r2SCAN+rVV10 predicts that a substrate-free Hf₀.₅Zr₀.₅O₂ film 5 cation layers thick, cut parallel to the (1̄11) plane of the monoclinic P21/c crystal (Hf and Zr on alternating planes, each surface covered with 5 H₂O per 44 Å² cell) (remark: not checked against measurements; some molecules are loosely bound and turn easily; sensitive to the arrangement of H; the k-mesh can miss a band edge) has a depth of the conduction band minimum below the lower of the two surface vacuum levels of 1.32 eV.
one-shot HSE06 on r2SCAN+rVV10 orbitals and geometries gives a free-standing (001) film of 2 cation layers cut from α-PbO2-type (Pbcn) TiO2 (indexed on a 4.5 × 5.5 × 4.9 Å cell, bare) (remark: not checked against measurements; the film left that phase as it relaxed, and what it became depends on the search; one-shot gaps come out too wide in this compound; the k-mesh can miss a band edge) an electron affinity χ (two-surface average) of 4.40 eV and a calculated bandgap energy (counting any surface states) of 5.28 eV.